vdW-DF2 run on Sr6Ga5N (R-3c), Fe substituting for Ga (3-fold site), 1 in 10 finished: density of states N(E) averaged over approximately EF ± 0.4 eV = 0.494 states/eV per atom, electron spin polarization in an energy window around EF = -21.91 %, cell spin magnetic moment = 2.094 μB, maximum site-projected spin moment = 2.739 μB
PET-OMAD-S (machine-learned potential) run on TiAl3N4 (I4/mmm, #139), (100) surface, d_slab = 6.2 Å finished: surface energy per unit area = 1.36 J/m²
DFT (PBEsol) run on TaWMo2C4 (P3m1), neutral Ta vacancy, 32-atom cell finished: density of states N(E) averaged over approximately EF ± 0.4 eV = 0.240 states/eV per atom
HSE06 hybrid DFT run on LaIr4B4 (P42/n) finished: density of states N(E) averaged over approximately EF ± 0.4 eV = 0.230 states/eV per atom
DFT (PBEsol) run on Sc6S2Se (C2/m) finished: density of states N(E) averaged over approximately EF ± 0.4 eV = 0.971 states/eV per atom
HSE06 hybrid DFT run on SrLaGe4 (I-4m2), (100) surface, 6.7 Å film finished: computed band gap = 0.00 eV
HSE06 hybrid DFT run on Mn2IrAl (F-43m, #216), (110) surface, d_slab = 4.1 Å (remark: doubtful: it includes the strain energy of another functional's geometry) finished: surface energy per unit area = 1.51 J/m²
r2SCAN+D3(BJ)-ATM run on GaAl4NAs4 (Cm) finished: ΔEf = -0.58 eV per atom
PET-OMat-S (machine-learned potential) run on Co2AgAl (P-6m2, #187), (11-20) surface, d_slab = 6.7 Å finished: surface energy per unit area = 1.34 J/m²
EAM (force field) run on FeCo2Pd2Pt (Cm, #8) finished: B0 = 198 GPa
DFT (PBEsol) run on ScPb2BiO6 (P2_1/c, #14), (010) surface, d_slab = 11.7 Å finished: computed band gap = 0.87 eV
r2SCAN meta-GGA run on Nb4C2SiGe (P-6m2, #187) finished: density of states N(E) averaged over approximately EF ± 0.2 eV = 0.341 states/eV per atom
DFT (PBEsol) run on Ba2Ag2S2Se (C2/m, #12), (001) surface, d_slab = 17.8 Å finished: surface energy per unit area = 0.32 J/m²
PET-MAD-S 1.6 (machine-learned potential) run on Zn2Ga4SeS7 (Pm, #6) (remark: doubtful: it includes the strain energy of another functional's geometry) finished: ΔEf = -0.76 eV per atom
r2SCAN+D3(BJ) run on pyrochlore Lu2Ir2O7, P_O (next to 4 Lu), substitution level 1/28 finished: energy of substitution = 9.31 eV
r2SCAN meta-GGA run on Ge2Si3C3 (Pm, #6), In_Ge (site 2 of 2), substitution level 1/8 finished: density of states N(E) averaged over approximately EF ± 0.4 eV = 0.113 states/eV per atom
r2SCAN meta-GGA run on Hg2Mo2O7 (P2/c, #13) finished: unit cell dimension a = 6.027 Å, cell length b = 3.981 Å, c-axis lattice parameter = 14.45 Å
r2SCAN meta-GGA run on Ge2SbSe3 (P-1, #2), V_Ge× (3-fold site), 36 atoms/cell finished: density of states N(E) averaged over approximately EF ± 0.4 eV = 0.261 states/eV per atom
r2SCAN meta-GGA run on ZrInTe (P4/nmm, #129), I_Te, substitution level 1/8 finished: density of states N(E) averaged over approximately EF ± 0.4 eV = 0.468 states/eV per atom
HSE06 hybrid DFT run on Mg2RhAl3 (R-3m, #166), Ru_Rh, substitution level 1/4 finished: density of states N(E) averaged over approximately EF ± 0.4 eV = 0.293 states/eV per atom
r2SCAN meta-GGA run on LaYbSeS2 (Cmc2_1, #36) finished: cell volume per atom = 24.7 A^3/atom
optB86b-vdW run on K2WO3S (P-1, #2), Nb_W, substitution level 1/4 finished: cell spin magnetic moment = 1 μB, maximum site-projected spin moment = 0.335 μB
r2SCAN+SOC run on Zr4GaSnC2 (P-6m2, #187), Zr_Ga×, 32 atoms/cell finished: density of states N(E) averaged over approximately EF ± 0.4 eV = 0.407 states/eV per atom
rev-vdW-DF2 run on InGaAl2Se6 (Cm, #8) finished: ΔEf = -0.65 eV per atom